First-principles data

HSE run on AlN, O replacing N complexed with Hf replacing Al, charge -1, spin 1/2, about Cs symmetry, nucleus: Al with 3 N at 1.94 to 1.96 Å, 2.7 Å from the atom with the most spin (remark: the isotropic part lacks core polarization) finished: principal ²⁷Al hyperfine coupling of smallest magnitude = -82.4 MHz, intermediate-magnitude principal value of the ²⁷Al hyperfine tensor = -94.2 MHz, ²⁷Al principal hyperfine constant Aii (largest in magnitude) = -107 MHz
HSE run on α-Al₂O₃, N replacing O complexed with Ca replacing Al, charge -1, spin 1/2, about C1 symmetry, nucleus: Al with 1 N at 1.86 Å and 5 O at 1.87 to 2.01 Å, 1.86 Å from the atom with the most spin (remark: the isotropic part lacks core polarization) finished: principal ²⁷Al hyperfine coupling of smallest magnitude = -32.7 MHz, intermediate-magnitude principal value of the ²⁷Al hyperfine tensor = -34.8 MHz, ²⁷Al principal hyperfine constant Aii (largest in magnitude) = -35.3 MHz
HSE run on alpha-quartz GeO₂ (space group P3₁21), Si replacing Ge complexed with Al replacing Ge, charge +1, spin 1, about C1 symmetry, nucleus: Al with 4 O at 1.68 to 1.84 Å, part of the defect, 1.84 Å from the atom with the most spin (remark: the isotropic part lacks core polarization) finished: principal ²⁷Al hyperfine coupling of smallest magnitude = -23.0 MHz, intermediate-magnitude principal value of the ²⁷Al hyperfine tensor = -23.9 MHz, ²⁷Al principal hyperfine constant Aii (largest in magnitude) = -25.7 MHz